When the aqueous reaction In(OH)2(H2O)-OSi(OH)3 + HCl (In–O cleavage, In silicate cluster model) (3 additional explicit water molecules, 1 M preassociated etchant, incoming ligand binds to the metal first) is calculated with ωB97M-V/SMD//B3LYP-D4 (remark: this method missed its lab check; includes the metal's uptake of water; the metal may hold too few waters; forms with a further bridge, which can be much lower, were left out), the ΔEel(separated reactants → product complex) is -144.5 kJ mol⁻¹.
When an O atom (bonded to 2 In and 2 Zn; 2.86 Å from the defect) at an O vacancy (charge 0; the missing O was bonded to 4 Zn; nearest metals Zn at 1.6 Å, Zn at 1.7 Å, Zn at 1.8 Å, Zn at 2.5 Å and In at 3.0 Å) in a-InZnO (In:Zn = 1:5) is calculated with r²SCAN (remark: such values missed their lab check; a learned potential made the glass; it may ionize in a larger cell), the ¹⁷O NMR quadrupolar coupling parameter C_Q is 2.72 MHz and the quadrupolar asymmetry is 0.37.
When the band of the Ru-C stretch of CH bonded to two C and Ru (2 modes per cell) at the reacting site before the step O-Ru(EtCp)* + N2H4 → O-Ru(NHNH2)* + EtCpH (earlier: Ru(EtCp)(dmpd) binds at O-H and loses dmpd as Hdmpd; dmpd = 2,4-dimethylpentadienyl) on α-cristobalite SiO2(101) with 4.9 single silanols per nm² (1.6 nm² cell) is calculated with rev-vdW-DF2, the mean bond length ⟨r⟩ of the stretching bonds is 2.113 Å.
When Ge on Y's site next to Zr on Y's site in cubic Y2O3 (space group Ia-3) (charge +1, spin 1/2, on the Y site with 6 O at a mean 2.28 Å and the Y site with 6 O at a mean 2.28 Å, about C1 symmetry, nucleus: O with 1 Ge at 1.90 Å and 3 Y at 2.37 to 2.52 Å, 1.9 Å from the atom with the most spin) is calculated with DD-PBE0 on HSE06 geometries (remark: this charge is never the stable one), the ¹⁷O isotropic hyperfine coupling constant is -84.6 MHz, the axial component of the ¹⁷O hyperfine tensor, (A∥ − A_iso)/2 is -19.9 MHz, the e²qQ/h for ¹⁷O is -4.76 MHz and the N↑ − N↓ in the atom's Voronoi cell is 0.124 electrons.
We ran PBEsol on HSE06 geometries on the Sn_Ga–N_O center in beta-Ga2O3 (charge +1, spin 1/2, on the Ga site with 6 O at a mean 2.00 Å and the O site with 3 Ga at a mean 1.87 Å, about Cs symmetry, nucleus: Ga with 4 O at 1.82 to 1.89 Å, 3.46 Å from the atom with the most spin, mean of 2 alike) and found that its ⁶⁹Ga quadrupolar coupling constant CQ is 19.7 MHz and its N↑ − N↓ in the atom's Voronoi cell is -0.001 electrons.
When an O atom (of a hydroxyl; neighbours In at 2.21 Å (which has 6 O), In at 2.24 Å (5 O), In at 2.37 Å (6 O); H at 0.992 Å; 0.99 Å from the defect) at interstitial H (charge +1; as a hydroxyl; nearest metals Ga at 2.5 Å, In at 2.6 Å, In at 2.6 Å, In at 2.9 Å and In at 3.1 Å) in amorphous In-Ga-Zn oxide (In:Ga:Zn = 5:1:3) (1 eV broadening, energy scale calibrated to ZnO's measured peak) is calculated with r²SCAN with half a core hole (remark: such values missed their lab check; a learned potential made the glass), the oxygen K-edge XAS onset (0.25 Mb cross-section threshold) is 532.97 eV, the absorption-weighted mean photon energy ⟨E⟩ at the O K edge from 528 to 548 eV is 539.96 eV, the 1st peak energy in O K-XANES (of 3 peaks) is 534.9 eV, the O K-edge absorption peak energy (2nd of 3 peaks) is 540.8 eV and the oxygen K-edge NEXAFS peak position (3rd peak out of 3) is 546.2 eV.
When rearranged bare-surface C54-TiSi2(001) with 11.5 S atoms per nm² adsorbed (1.57 nm² slab cell) is calculated with rev-vdW-DF2//r²SCAN+rVV10 (remark: a rebuilt layer, which a real surface needn't reach), the work function (WF) is 5.07 eV and the work function change relative to the unmodified surface is 0.48 eV.
When gaseous GeH2(SiH3) (name: dihydrido(silyl)germanium) is calculated with binary-encounter-Bethe (BEB) theory on G0W0 levels//ωB97X-D3(BJ) (remark: not checked against measurements), the Maxwellian-averaged ionization rate coefficient at an electron temperature of 2 eV is 4.8e-16 m³/s, the Maxwellian-averaged ionization rate coefficient at an electron temperature of 3 eV is 3.3e-15 m³/s, the Maxwellian-averaged ionization rate coefficient at an electron temperature of 5 eV is 1.8e-14 m³/s and the Maxwellian-averaged ionization rate coefficient at an electron temperature of 10 eV is 8.3e-14 m³/s.
When an O atom (bonded to 2 Ga and 1 Zn; to 1 In, 2 Ga and 1 Zn without the defect; 3.92 Å from the defect) at an O vacancy with one H 2.7 Å away (charge -1; as H on metal; the missing O was bonded to 2 In and 1 Zn; the metals nearest to the vacant site are Zn at 1.7 Å, In at 1.7 Å, In at 2.3 Å, Zn at 3.2 Å and In at 3.3 Å) in amorphous InGaZnO4 of low density (5.53 g/cm³) is calculated with LAK on r²SCAN geometries (remark: such values missed their lab check; a learned potential made the glass; metals trap two of the electrons, and in HSE06 such forms are almost never as stable as charge +1; the sign means little, as η is near 1), the ¹⁷O NMR quadrupolar coupling parameter C_Q is 2.53 MHz.
We ran harmonic transition-state theory on r²SCAN+rVV10//rev-vdW-DF2 on the reaction Cu(Me-amd)* → Cu* + Me-amd* on Al-terminated θ-CuAl2(001) precovered with 21.9 Cu per nm² (1.46 nm² cell, Me-amd: N,N'-dimethylacetamidinate) (remark: the same calculation in rev-vdW-DF2 missed its lab check on clean surfaces' barriers; the surface itself rearranges; the layer rearranges into a lower form than its reference; an adsorbed state may be short-lived; the layer has a lower arrangement that the search missed; the barrier may be too high, as the path starts above the reactants' lowest state; counts from the reactant's rearranged layer; the top may be too high, as its layer is in a higher form than the reactant's; the layer is metastable; may be too fast, as any rise to the separated fragments isn't counted) and found that its log10 k_fwd (s⁻¹) at 200 °C is 6.0, its log10 k_fwd (s⁻¹) at 300 °C is 7.3 and its log10 k_fwd (s⁻¹) at 400 °C is 8.1.
When perovskite SrZrO3 with 1 Mg for Zr and 2 Nb for Zr in 8 formula units (lowest arrangement found, stress-free, space group P-1) is calculated with LDA (remark: not checked against measurements), the theoretical energy band gap is 2.98 eV.
We ran r²SCAN+rVV10 with spin–orbit coupling on free-standing puckered SnSe ML with F at one Se site (remark: such values missed their lab check) and found that its transition level (-1/+1) above Ev is 0.92 eV, its transition level (-1/+1) below Ec is 0.39 eV and its absolute (+1/-1) transition level (vacuum level = 0) is -3.73 eV.
When an additional S atom in a-Ta2N (in one cell, at the highest saddle of the easiest endless path, with nearby atoms Ta 2.25, Ta 2.34, Ta 2.38, Ta 2.44, Ta 2.53, Ta 2.78 Å away) is calculated with r²SCAN (remark: a learned potential made the glass; no mode is imaginary here, as the unstable one also moves the host), the sulfur vibrational wavenumber in the fixed host (lowest of three modes) is 185 cm⁻¹, the intermediate of the three vibrational eigenfrequencies of the S atom in a static host is 444 cm⁻¹ and the highest of the three S vibrational frequencies with host atoms fixed is 515 cm⁻¹.
We ran r²SCAN on an O atom (bonded to 3 Ga; 2.50 Å from the defect) at interstitial H (charge -1; as H on metal; nearest metals Ga at 1.6 Å, Ga at 2.3 Å, Ga at 2.4 Å, Ga at 2.9 Å and In at 3.2 Å) in a-InGaO (In:Ga = 1:5) (remark: such values missed their lab check; a learned potential made the glass; usually not the lowest form at this charge) and found that its ¹⁷O NMR quadrupolar coupling parameter C_Q is 6.26 MHz and its quadrupolar asymmetry is 0.57.
We ran transition-state theory on r²SCAN+rVV10 on one He atom in amorphous Sc2O3 (at one cell's bottleneck, in a ring of 3 Sc and 3 O atoms, centred 1.82 Å from the nearest atom of the undisturbed glass, closest contact He to Sc 1.92 Å) (remark: not checked against measurements; a learned potential made the glass; uncertain by an order of magnitude or more; a real film may be far more permeable) and found that its log_10 of the 25 °C dilute-gas permeability through that cell, expressed in mol s⁻¹ m⁻¹ Pa⁻¹ is -43.0, its log_10 of the 200 °C dilute-gas permeability through that cell, expressed in mol s⁻¹ m⁻¹ Pa⁻¹ is -32.1 and its log_10 of the 400 °C dilute-gas permeability through that cell, expressed in mol s⁻¹ m⁻¹ Pa⁻¹ is -26.6.
We ran r²SCAN on a Si dangling bond (backed by two O and one Si) near the interface of SiO2 on Si(111) (1.4 Å into the amorphous SiO2 from interface 1, total charge 0, reaction: Si• + HCl → Si-Cl + H) (remark: one path at one site in one model; the released atom ends up bonded, not free; more than one step, with one saddle converged; not checked against measurements) and found that its reverse reaction barrier is 1.48 eV.
We ran rev-vdW-DF2 on Mo((CH3)3CN)2(N(CH3)2)2* → Mo((CH3)3CN)2(CH3NCH2)(N(CH3)2)* + H* on Mo(321) at an B precoverage of 16.2 nm⁻² (slab cell with a surface area of 1.67 nm²) (remark: this method missed its lab check on clean surfaces' barriers; the barrier may be far too high, as the path may not begin at the reactant's lowest pose; only an estimate, as no saddle converged; the clean surface's value is doubtful) and found that its change in transition-state energy from the clean surface, with both energies relative to the gas is 1.49 eV.
We ran G0W0@ωB97X-D3(BJ)//ωB97X-D3(BJ) on gaseous SiMeCl2 (name: dichloro(methyl)silicon) (remark: not checked against measurements) and found that its EB of occupied level 7 (numbered from the HOMO, degenerate levels grouped) is 13.9 eV, its EB of occupied level 8 (numbered from the HOMO, degenerate levels grouped) is 15.1 eV, its EB of occupied level 9 (numbered from the HOMO, degenerate levels grouped) is 15.3 eV, its EB of occupied level 10 (numbered from the HOMO, degenerate levels grouped) is 16.7 eV, its EB of occupied level 11 (numbered from the HOMO, degenerate levels grouped) is 17.2 eV and its EB of occupied level 12 (numbered from the HOMO, degenerate levels grouped) is 23.3 eV.
We ran r²SCAN on a self-supporting film (orientation (001), thickness 1.18 nm) of W2N (space group I4_1/amd, No. 141) (18 atomic planes, both surfaces ending in W 0.14 Å above the adjacent N plane as cut) and found that its g(EF), electronic density of states per atom at the Fermi level is 0.580 states/(eV atom).
When the reaction P-O + H2S → P-SH + H-O of one molecule with one P-O bond in B/P co-doped amorphous silica (3 B and 2 P per 14 Si, Si28B6P4O75 supercell) (one typical site, d(P–O) = 1.59 Å, ∠P–O–Si = 129°, attacked P coordination 4 O, leaving O coordination 1 P + 1 Si) is calculated with PBE0-D3(BJ) on r²SCAN+rVV10 geometries (remark: the glass is a bond-switching model), the theoretical zone-center band gap of the bare supercell before adding the molecule is 7.73 eV, the theoretical cell bandgap at the Γ point with the molecule adjacent, prior to reaction is 6.17 eV and the theoretical supercell band gap at Γ in the product state is 6.99 eV.
We ran harmonic transition-state theory on RPBE//rev-vdW-DF2 on the reaction Ir(CH2CHCHCH2)(Cp)* → Ir(cyclo[CCHCHCHCH])(CH2CHCHCH2)* + H* on Ir(111) precovered with 5.6 NH per nm² (slab cell with a surface area of 1.61 nm²) (remark: the layer rearranges into a lower form than its reference; the layer has a lower arrangement that the search missed; counts from the reactant's rearranged layer; the top may be too high, as its layer is in a higher form than the reactant's; the search may have missed a lower arrangement of the layer; may be too fast, as any rise to the separated fragments isn't counted; the reactant is unbound in this method, so this means little) and found that its log10 k_fwd (s⁻¹) at 200 °C is 1.0, its log10 k_fwd (s⁻¹) at 300 °C is 3.0 and its log10 k_fwd (s⁻¹) at 400 °C is 4.4.
When Hf on Zn's site in MgZn7Se8 (space group F-43m) (an ordered alloy, on the 4b site with 4 Se neighbours at a mean 2.47 Å) is calculated with r²SCAN, the nearest-neighbour Hf–Se distance, charge state +2 is 2.52 Å, the Hf off-site displacement, q = +2 is 0.03 Å, the nearest-neighbour Hf–Se distance, charge state +1 is 2.57 Å and the Hf off-site displacement, q = +1 is 0.01 Å.
When the band of the scissor of NH2 bonded to Al (mixed with the scissor of NH2 bonded to Hf; 4 modes per cell) at the reacting site before the step N-H* + N-Hf(NH2)3* → (N)2Hf(NH2)2* + NH3 (earlier: HfCl4 binds at N-H and loses Cl as HCl, then NH3 replaces the grafted group's Cl with NH2, releasing HCl (three times)) on AlN(10-10), with one NH2 on each top Al and one H on each top N (0.9 nm² cell) is calculated with GGA-PBEsol (remark: not checked against measurements; another conformer than in r2SCAN+rVV10), the IR band intensity per simulation cell (electric field along the surface normal) is 45 km/mol.
When a vacancy of Ca in CaF2 (space group Fm-3m) (net spin 1 μB at charge +1 and 0 μB at charge 0) is calculated with HISS (remark: from an extrapolated curve; such values missed their lab check), the relaxation energy in charge state +1, from the equilibrium geometry of charge state 0 is 2.21 eV.